PBE predicts that a Bi substitutional on Se (next to 3 Mo) in MoSe4Ta (#187) (substituted fraction x = 1/16) (remark: doubtful: it includes the strain energy of another functional's geometry) has a ΔE_sub of 2.11 eV.
r2SCAN predicts that Si substituting for B in BAl3P2As2 (P3m1) (1 in 4) has a ΔE_sub of -0.49 eV.
PET-OMat-S (machine-learned potential) predicts that N substituting for S (next to 2 Zn) in MgCd2ZnS2O2 (Amm2) (1 in 8) has a ΔE_sub of 3.21 eV.
PBEsol gives Sb substituting for Mo in TiNb2MoN4 (P-6m2) (1 in 4) (remark: doubtful: it includes the strain energy of another functional's geometry) a ΔE_sub of 5.79 eV.